Calculated properties

Compound, Symmetry, Functional, Drude plasma frequency [eV], rms Fermi velocity ⟨v_F²⟩^(1/2) [×10⁵ m/s], Resistivity–mean free path product (ρλ) [×10⁻¹⁶ Ω m²], "ħω_p,min [eV]", Largest principal plasma frequency [eV], Resistivity scaling figure of merit ρλ for the best axis [×10⁻¹⁶ Ω m²]
Rh2PtAl, Cmmm, DFT-r2SCAN, 6.78, 6.04, 6.70, 5.99, 7.67, 4.90
ZrFePd6, "P4/mmm, No. 123", DFT-r2SCAN, 3.59, 5.04, 23.1, 2.83, 3.92, 20.2